{"formula": "the reaction Pt(acac)2* + H* → Pt(acac)* + Hacac* on Pt(111)", "case": "Hacac: acetylacetone (enol), acac: acetylacetonate", "xc": "harmonic transition-state theory on rev-vdW-DF2", "remark": "this method missed its lab check on barriers; the saddle is only one stage's, and another may be higher; DFT didn't follow the whole path", "log10 of the forward rate constant in site⁻¹ s⁻¹ at 200 °C and unit coverages": -1.5, "log10 of the forward rate constant in site⁻¹ s⁻¹ at 300 °C and unit coverages": 0.9, "log10 of the forward rate constant in site⁻¹ s⁻¹ at 400 °C and unit coverages": 2.6, "base-10 logarithm of the per-site reverse rate constant in s⁻¹ at 300 °C and unit coverages": 2.1}
{"formula": "diamond(100)(2×1) with each dimer atom capped by one F", "case": "etch step (*C)2(*CF)CF + F(g) → (*C)2CF2 + *CF• (F• breaking the C-C dimer bond), A = 1.01 nm² per surface cell", "xc": "transition-state theory on HSE06-D3(BJ)//r2SCAN+rVV10", "remark": "this method missed its lab check on barriers; semilocal DFT tends to lower or remove radicals' barriers", "log10 of the pseudo-first-order rate constant in s⁻¹ per free site, from the gas at 1 Torr and 25 °C": -43.9, "log10 of the pseudo-first-order rate constant in s⁻¹ per free site, from the gas at 1 Torr and 250 °C": -23.5, "log10 of the pseudo-first-order rate constant in s⁻¹ per free site, from the gas at 1 Torr and 600 °C": -12.6}
{"formula": "amorphous HfO2", "case": "reaction Hf-O + H2S → Hf-SH + H-O of one molecule with one Hf-O bond, at the bond with the lowest transition state found", "xc": "r2SCAN on r2SCAN+rVV10 geometries", "remark": "barely checked against measurements; a learned potential made the glass; probably about 0.2 eV too low, to judge by coupled cluster on molecules; the search is unsure in glasses with a metal; the molecule may have easier ways to react; the attacked bond doesn't fully break; a higher saddle may lie on the way", "energy barrier relative to the most stable pre-reaction complex at the bond [eV]": 0.87}
{"formula": "4H-SiC", "case": "Be_Si–Al_Si pair, 4H polytype, charge 0, spin 1/2, on the hexagonal site of Si and the quasi-cubic site of Si, about Cs symmetry, nucleus: Si with 4 C at 1.87 to 1.91 Å, 1.87 Å from the atom with the most spin, mean of 2 alike", "xc": "HSE06", "remark": "the ground state is unsure; may be spin-contaminated", "∫(ρ↑ − ρ↓) dV over the atom's Voronoi cell [electrons]": 0.004, "PAW-sphere s spin population of the atom [electrons]": -0.002, "atomic p spin population ρ_p (PAW sphere) [electrons]": -0.003, "integrated d spin density inside the atomic PAW sphere [electrons]": 0.007}